Simulation summary

Compound	Space group	Case	Method	Remark	top zone-centre optical mode [cm⁻¹]
ordered AlP0.5As0.5	P3m1, No. 156	-	PBEsol	without LO-TO splitting	412
TiSiO4	Cmmm	-	PW91+U	without LO-TO splitting	830
Ta4WCN4	P3m1	-	PET-OMat-S (machine-learned potential)	without LO-TO splitting	680
BaHg	Pm-3m	+1% biaxial strain in the (001) plane	PBE+D4	without LO-TO splitting	72
BiPSe4	Cm, No. 8	-	PET-OMat-S (machine-learned potential)	without LO-TO splitting	373
InBPAs	R3m, No. 160	-	revPBE	without LO-TO splitting	690
HfZr2SnO8	Pmm2, No. 25	-	MACE-MPA-0 (machine-learned potential)	without LO-TO splitting	647
ordered In0.25Al0.75Sb	Pmm2, No. 25	under biaxial strain of -1.5% in the (100) plane	PBE	without LO-TO splitting	322